Simulation summary

BEEF-vdW gives Mo₂NbPtS₈ (#187) a ΔEf of -0.64 eV per atom.
N12 gives CaGe₂O₇Zr (#5) (remark: doubtful: it includes the strain energy of another functional's geometry) a ΔEf of -2.51 eV per atom.
HSE06 predicts that Cr₂In (#139) has a ΔEf of 0.97 eV per atom.
PBEsol predicts that ordered Hg₀.₇₅Zn₀.₂₅S (#160) has a ΔEf of -0.33 eV per atom.
HSE06 gives GaNiSc₂ (#123) a ΔEf of -0.61 eV per atom.
r²SCAN gives ordered GaAs₀.₂₅Sb₀.₇₅ (#156) a ΔEf of -0.25 eV per atom.
rVV10 gives GeSn3O4 (Amm2) a ΔEf of -1.38 eV per atom.
r2SCAN+D3(BJ) gives Al₂Bi₃GaH₃Rb₃ (#146) (remark: doubtful: it includes the strain energy of another functional's geometry) a ΔEf of -0.36 eV per atom.
PBEsol predicts that HfNbVN3 (P312) has a ΔEf of -1.23 eV per atom.
r2SCAN-L predicts that Cd₂Hg₂MgS₅ (#44) has a ΔEf of -0.69 eV per atom.
TM gives Cd₂GeS₄ (#121) (remark: doubtful: it includes the strain energy of another functional's geometry) a ΔEf of -0.53 eV per atom.
r2SCAN+rVV10 gives BaNi2Ti2O7 (I4/mmm) (remark: not the ground state) a ΔEf of -2.65 eV per atom.